At the transition-state theory on r²SCAN+rVV10 (no better than guessing on published processes) level, the initial uptake of tricarbonyl(cycloheptatriene)molybdenum after the inhibitor bis(dimethylamino)dimethylsilane (100 Pa; a full layer wherever it stays) on bare W(110) versus amorphous Si3N4 with 4.3 NH2 and 4.3 NH per nm² (precursor at 10 Pa) (remark: this method missed its lab check on sticking probabilities; first steps on ideal surfaces, not a film's selectivity; one patch of a glass that a learned potential made; the slab has a lower form; this approach missed its lab check on selectivity; uptake on W(110) is rough) shows a log10 of the uptake rate on W(110) over that on Si3N4 (150 °C) of -2.9, a log10 of the uptake rate on W(110) over that on Si3N4 (250 °C) of -3.0 and a log10 of the uptake rate on W(110) over that on Si3N4 (350 °C) of -3.0.